With r2SCAN+U, we obtain for Fe4Ti2O9 (P-1) a Ti–O nearest-neighbor distance of 1.86 angstrom and a Fe–O nearest-neighbor distance of 1.93 angstrom.
Calculations on Pt2RhSe6 (C2/m) with r2SCAN+rVV10 yield a R(450 nm) of 54 %, a R(550 nm) of 50 %, a R(633 nm) of 48 % and a R(650 nm) of 48 %.
With r2SCAN+rVV10, we obtain for C10H13BiCl2O2 (P-1) a main component Vzz of the EFG tensor at Bi of -144 ×10²¹ V/m², an EFG asymmetry parameter η at the Bi site of 0.32, a magnitude of the Bi quadrupole coupling constant of 1472 MHz and a highest ν_NQR(Bi) of 243 MHz.
Calculations on Ba3Ir2Ga3 (Cmcm) with r²SCAN yield a perceptual lightness L* of 77, a CIELAB a* of 0.00, a b* value of 2 and a metric chroma C*ab of 2.
Calculations on Sr2La4Sb3O2 (I4/mmm) with r2SCAN+rVV10 yield an absorptive part ε2 of the interband dielectric function averaged from 800 to 2500 nm of 11.
Calculations on Tl4SIF (P2_1/m) with r2SCAN+rVV10 yield a main component Vzz of the EFG tensor at S of -1.29 ×10²¹ V/m², an EFG asymmetry parameter η at the S site of 0.48, a magnitude of the S quadrupole coupling constant of 2.17 MHz, a highest ν_NQR(S) of 1.13 MHz, a main component Vzz of the EFG tensor at I of -3.92 ×10²¹ V/m² and an EFG asymmetry parameter η at the I site of 0.98.
With r²SCAN, we obtain for ScZrNiPt (F-43m) a mass density of 9.41 g/cm³.
With r²SCAN, we obtain for SrAg2V4O12 (P4/nbm) an effective hole mass parallel to the ab plane of 9.2 m_0 and a c-axis hole effective mass of 8.7 m_0.
Calculations on BeAm2Si2O7 (P-42_1m) with HSE06 yield a computed bandgap energy of 1.50 eV.
Calculations on TaRh6Zn5 (Cmmm) with r²SCAN (remark: metallic, and in good metals electrons carry most of the heat) yield a Pugh ratio (K/G) of 2.46, a longitudinal elastic wave velocity (vl) of 5.29 km/s, a transverse elastic wave velocity vt of 2.71 km/s, an average acoustic velocity of 3.04 km/s, a characteristic Debye temperature Θ of 378 K and a κ_min of 1.0 W/mK.
Calculations on NiRh2Ir (I4/mmm) with r²SCAN (remark: metallic, and in good metals electrons carry most of the heat) yield a Pugh ratio (K/G) of 1.83, a longitudinal elastic wave velocity (vl) of 5.81 km/s, a transverse elastic wave velocity vt of 3.27 km/s, an average acoustic velocity of 3.63 km/s, a characteristic Debye temperature Θ of 459 K and a κ_min of 1.2 W/mK.
With r²SCAN, we obtain for Hf2TaNb5 (I4/mmm) an ε2^inter(3 eV) of 17 and an ε2^inter(5 eV) of 17.
Calculations on ScVP (Pnma) with r²SCAN (remark: metallic, and in good metals electrons carry most of the heat) yield a Pugh ratio (K/G) of 1.34, a longitudinal elastic wave velocity (vl) of 7.70 km/s, a transverse elastic wave velocity vt of 4.71 km/s, an average acoustic velocity of 5.20 km/s, a characteristic Debye temperature Θ of 625 K and a κ_min of 1.6 W/mK.
With r²SCAN, we obtain for NdRuSn3 (Pm-3n) a Ru–Sn nearest-neighbor distance of 2.68 angstrom and a Nd–Sn nearest-neighbor distance of 3.40 angstrom.
Calculations on Ba2InTiSe5 (Cmc2_1) with r2SCAN+rVV10 yield an electron effective mass along the a axis of 4.8 m_0, an electron effective mass along c of 5.3 m_0 and a b-axis electron effective mass of 8.0 m_0.
Calculations on Y5SnTe5 (C2/m) with r2SCAN+rVV10 yield an elastic stiffness constant C44 of 22.2 GPa, an elastic stiffness constant C55 of 43.3 GPa, an elastic stiffness constant C66 of 22.4 GPa, an elastic stiffness constant C15 of -15.2 GPa, an elastic stiffness constant C25 of 0.5 GPa and an elastic stiffness constant C35 of 15.3 GPa.